DFT results

Formula & Space group & Case & Functional & Remark & Result \\
\hline
atomic O adsorbed on bare amorphous Al2O3 & - & coverage 0.90 per nm² & r²SCAN+rVV10 & one small patch, and a learned potential made the glass & deformation energy of the surface 0.66 eV; interaction energy of the deformed adsorbate and surface -2.94 eV; nonlocal dispersion term of the adsorption energy -0.05 eV; zero-point energy change on adsorption 0.08 eV; highest harmonic wavenumber of the adsorbate 923 cm-1 \\
gas-phase reaction BiH2Cl → BiH + HCl & - & - & r²SCAN-D4//PBE0-D3(BJ) & not checked against measurements; spin-orbit coupling is treated only roughly & reaction enthalpy at 298 K 73.6 kJ/mol \\
gaseous PdF2 & - & name: palladium difluoride & r²SCAN-D4//ωB97X-D3(BJ) & the singlet is spin-contaminated, so the true gap may differ much; a ground state's spin is unsure & electronic energy of the singlet relative to the triplet 0.15 eV \\
SiH$_{4}$(ads) on Si$_{0.5}$Ge$_{0.5}$(100)-(2×1)-H, with two H per dimer, one on each atom & - & molecular adsorption, coverage 0.82 nm⁻² & r²SCAN+rVV10 & not checked against measurements; one random arrangement of the alloy & adsorption energy (negative if bound) -0.20 eV \\
fcc Al Σ3 (771)/(113) [1$\bar{1}$0] asymmetric tilt grain boundary & - & - & r2SCAN & - & radius of the largest interstitial hole, to the nearest nucleus 2.12 Å \\
reaction TiCp2* → Ti(Cp)* + (Cp)* on Si-terminated C54-TiSi2(111) & - & - & harmonic transition-state theory on RPBE//rev-vdW-DF2 & the surface itself rearranges; DFT didn't follow the whole path & log10 of the backward rate constant in s⁻¹ (300 °C, per site at unit coverages) -2.9 \\
cubic Ni2 Si1 Zn3 & Fd$\bar{3}$m & r2SCAN-relaxed structure & HSE06 + Boltzmann transport with a constant relaxation time & the same calculation in r2SCAN missed its lab check on Hall coefficients for a constant mean free path & ordinary weak-field Hall coefficient at 295 K (negative if electron-like) 1.23 ×10⁻¹⁰ m³/C \\
O1 Zn1 & - & tin–tin complex ($\mathrm{Sn_{Zn}}$–$\mathrm{Sn_{Zn}}$), charge +2, atom: Sn with 4 O at 2.02 to 2.15 Å, part of the defect & r²SCAN ΔSCF & such values missed their lab check, which had only other elements; less sure, as charge may have moved towards the hole & core-level Sn 3d binding-energy shift (relative to Sn on Zn's site at charge +2) -0.93 eV; final-state (screening) part of the Sn 3d shift (relative to Sn on Zn's site at charge +2) -0.48 eV \\
a regular O atom near the interface of amorphous HfO2 on amorphous InGaZn4O7 & - & 0.2 Å into the amorphous HfO2 from interface 1, total charge +1, reaction: O-H → H on another O, sought towards the channel's middle & r²SCAN + transition-state theory with a kT/h prefactor & one path at one site in one model; not checked against measurements & log10 of the zero-point-corrected forward rate per second (at 125 °C) 9.8; log10 of the zero-point-corrected forward rate per second (at 400 °C) 11.3; log10 of the zero-point-corrected reverse rate per second (at 125 °C) 10.5; log10 of the zero-point-corrected reverse rate per second (at 400 °C) 11.7 \\
periodic anatase TiO$_{2}$/SiO$_{2}$ (001) heterostructure & - & 1 and 1 cation planes in turn, stress-free, space group I-4m2, the ideal anatase cell's axes a ≤ b, single domain at 0 K and fixed strain & r²SCAN+rVV10 with PBEsol's Born charges and ε∞ & this method missed its lab check & permittivity between fields of ±1 MV/cm (normal to the layers) 11.8; polarization induced by 1 MV/cm (normal to the layers) 0.96 μC/cm²; energy density stored at 1 MV/cm (normal to the layers) 0.48 J/cm³ \\
clean Ru(0001) & - & H2O adsorbed on a full inhibitor layer of acetic acid (bound by AcOH → C2H3O2* + ½ H2; 7.6 per nm²), 1.57 nm² supercell, gas pressure 10 Pa & transition-state theory on optB88-vdW//r²SCAN+rVV10 & r2SCAN+rVV10 missed its lab check on layers' densities and losses; includes a rearrangement of the surface & log10 of the equilibrium fractional coverage by the intact molecule, ignoring reactions (250 °C) -9.4 \\
hydroxylated monoclinic ZrO2(-111), with 2.3 terminal OH, 2.3 bridging OH and 2.3 H2O per nm² & - & reaction O-H* + SiMe3(NMe2) → O-SiMe3* + HNMe2 (first ligand exchange), simulation cell of area 1.33 nm² & r²SCAN+rVV10 & this method missed its lab check on barriers & activation barrier (from the adsorbed state) 0.54 eV; transition-state energy (relative to the separated reactants) -0.28 eV; reverse barrier (from the adsorbed products) 1.08 eV; overall barrier (largest rise from any state to a later one, desorption included) 0.65 eV \\
gas-phase silylation reaction MoCl$_{5}$ + SiH$_{4}$ → Mo(SiH$_{3}$)Cl$_{4}$ + HCl & - & - & PW6B95-D3(BJ)//ωB97X-D3(BJ) & not checked against measurements & reaction enthalpy at 298 K 31.4 kJ/mol \\
Hf$_{0.5}$Zr$_{0.5}$O$_{2}$:Y (Pca2₁, 12.5% cation-site substitution, 3.12% of O sites vacant for charge balance) & - & (111) growth plane, 0% biaxial strain, disorder represented by a single quasi-random Hf$_{14}$Zr$_{14}$Y$_{4}$O$_{62}$ supercell & r2SCAN & not checked against measurements & mean static permittivity (at fixed strain) 24.9; static permittivity normal to the film (at fixed strain) 24.2; mean optical permittivity 4.70; static permittivity along the long axis a (at fixed strain) 20.8; static permittivity along b (at fixed strain) 25.1; static permittivity along the polar axis c (at fixed strain) 28.7 \\
fragmentation of gaseous SbCl$_{2}$(NCO) into SbCl$_{2}$ and NCO⁻ upon electron capture & - & - & r²SCAN-D4//ωB97X-D3(BJ) & not checked against measurements & thermochemical threshold energy at 0 K -0.10 eV \\
chlorinated monoclinic HfO2(-111), with 2.3 terminal Cl and 6.9 bridging Cl per nm² & - & surface O atom (bonded to 4 Hf; 3.1 Å below the surface's top heavy atom; one of 3 alike) & r²SCAN ΔSCF on r²SCAN+rVV10 geometries & its lab check passed, but had no case like this & core-level O 1s binding energy (from the vacuum level, calibrated to one measured line) 537.03 eV; core-level O 1s binding-energy shift (relative to the substrate's own line) -0.02 eV; initial-state part of the O 1s shift (relative to the substrate's own line) -0.01 eV; final-state (screening) part of the O 1s shift (relative to the substrate's own line) -0.01 eV \\
amorphous phase of In-Ga-Zn-O with 2:1:1 cation stoichiometry & - & O atom (bonded to 2 In, 1 Ga and 1 Zn; 3.35 Å from the defect) at an O vacancy holding one H (charge +1; as H on metal; the missing O was bonded to 1 In, 1 Ga and 1 Zn; nearest metals Zn at 1.7 Å, In at 2.1 Å, Ga at 2.5 Å, Ga at 3.0 Å and Zn at 3.6 Å) & r2SCAN & not checked against measurements; a learned potential made the glass; includes a lasting rearrangement of the glass; without the cell's charged background, about 0.2 eV higher per unit of positive charge; with the core hole its sign may differ & initial-state O 1s binding-energy shift (relative to its element's mean in the defect-free film) 0.07 eV; initial-state O 1s binding-energy shift (relative to the same atom without the defect) -0.13 eV \\
In1 P1 & - & germanium on the phosphorus site ($\mathrm{Ge_{P}}$), net charge -1 e & r2SCAN & - & on-site force constant of Ge (in any direction) 11.2 eV/Å² \\
F on O's site in amorphous In-Ga-Zn oxide (In:Ga:Zn = 5:1:3) & - & Fermi level at the conduction band minimum, against ½F2 and ½O2 & HSE06 (relaxed in HSE06) & a learned potential made the glass; not checked against measurements; some sites trap no further electrons; some of its traps are shallow in r2SCAN, and may ionise in a larger cell & standard deviation over sites of the formation energy (charge -1) 0.70 eV \\
wz-AlN:Mg,Ta with 25% Mg and 12.5% Ta as percentages of all cation sites & - & (0001) growth plane, -1% biaxial strain, disorder represented by a single quasi-random Al$_{30}$Mg$_{12}$Ta$_{6}$N$_{48}$ supercell & r²SCAN+rVV10 & - & mean Bader charge of Al 2.49 e; mean Bader charge of Ta 2.50 e; mean Bader charge of Mg 1.69 e; mean Bader charge of N -2.30 e \\
the gas-phase dissociative electron attachment e⁻ + AsOI2 → AsOI⁻ + I & - & - & r²SCAN-D4//ωB97X-D3(BJ) & not checked against measurements & thermochemical threshold energy at 0 K -1.36 eV \\
clean Mo(110) & - & C atom (in C4H9S; bonded to 3 H and C) of reacted BuSH (split into C4H9S (on Mo) and H (on Mo)), θ = 0.89 nm⁻² & r²SCAN ΔSCF on r²SCAN+rVV10 geometries & not checked against measurements; other products may be lower & initial-state part of the C 1s shift (relative to C bonded to 3 H and C in gaseous BuSH, after adding the adsorbate-free surface's work function) 0.51 eV \\
clean W(110) & - & reaction Hf(OtBu)4 → Hf(OtBu)3* + OtBu* (Hf(OtBu)4 = tetrakis(tert-butoxo)hafnium) at a full inhibitor layer of (dimethylamino)trimethylsilane (bound by SiMe3(NMe2) → SiC5H14N* + ½ H2; 2.0 per nm²), 1.48 nm² supercell, gas pressure 10 Pa & transition-state theory on optB88-vdW//r²SCAN+rVV10 & not checked against measurements; from a constrained structure, not a true saddle; the final products' energy is unknown; the inhibitors move aside, over an unknown barrier; with estimated vibrations & log10 of the net rate per site in s⁻¹, ignoring competing reactions (150 °C) -40.9; log10 of the net rate per site in s⁻¹, ignoring competing reactions (250 °C) -34.5; log10 of the net rate per site in s⁻¹, ignoring competing reactions (350 °C) -30.1 \\
the gas-phase protolysis Mo(CH2CHCH2)Cp(CO)2 + HCOOH → Mo(HCOO)Cp(CO)2 + CH3CHCH2 & - & - & transition-state theory with Eckart tunneling on PBE0-D3(BJ)//ωB97X-D3(BJ) & the same calculation in ωB97M-V missed its lab check on rates; a lower saddle may exist & log10 of the rate constant in cm³ molecule⁻¹ s⁻¹ (100 °C, high-pressure limit) -30.8; log10 of the rate constant in cm³ molecule⁻¹ s⁻¹ (200 °C, high-pressure limit) -27.3; log10 of the rate constant in cm³ molecule⁻¹ s⁻¹ (300 °C, high-pressure limit) -25.0; log10 of the rate constant in cm³ molecule⁻¹ s⁻¹ (400 °C, high-pressure limit) -23.4 \\